crystal	symmetry	case	method	remark	result
tetragonal La2BiSbTe2	P-4m2, #115	neutral tellurium self-interstitial, 24-atom simulation cell	r2SCAN0	-	theoretical maximum bandgap in the neighbourhood of the Fermi energy 0.441 eV; theoretical highest occupied to lowest unoccupied eigenvalue gap 0.441 eV
ScFeC2	P4/nmm	(100) surface, 8.3 Å film	r2SCAN	-	workfunction 3.63 eV
MgY2Sc	-	(110) thin film, about 7 Å thick, with aluminum in place of the outermost magnesium	HSE06	-	theoretical bandgap energy 0.00 eV
rhombohedral Ti3VTe8	R-3m, #166	neutral interstitial nitrogen atom, 24-atom simulation cell	r2SCAN+D3(BJ)	-	greatest distance moved by any host atom 0.639 Å
tetragonal Ru2CoAl3	P4/nmm, #129	-	r2SCAN	doubtful: it includes the strain energy of another functional's geometry	formation energy from the elements -0.68 eV per atom
Cs2Ga2AsPO	Cm	-	PBEsol	doubtful	one-third of the trace of the high-frequency dielectric tensor 6.960; directionally averaged long-wavelength refractive index 2.638
(110)-oriented tetragonal FeZn surface	P4/mmm, #123	8.9 Å thick	r2SCAN+rVV10	-	theoretical bandgap energy 0.00 eV
Pb6SSe2Te3	P3m1	P substituting for Se (site 2 of 2), 1 in 8	r2SCAN+rVV10	doubtful	energy of substitution 1.77 eV
Rb2AgPS4	P-1	(001) surface, 10.1 Å film	mBEEF	doubtful: it includes the strain energy of another functional's geometry	surface energy per unit area 0.18 J/m²
InGeS3	-	neutral Ge-on-S antisite (site 3 of 3) in a sheet, 30-atom cell, from the pure elements	r2SCAN+D3(BJ)-ATM	-	defect formation energy 2.51 eV
monoclinic VNiGe	P21/m, #11	-	PBEsol	-	density of states within about 0.2 eV of the Fermi energy 0.594 states/eV per atom
NaAgF2	C2/m	-	LDA	doubtful	hole effective mass (harmonic mean over directions) 1.488 m_0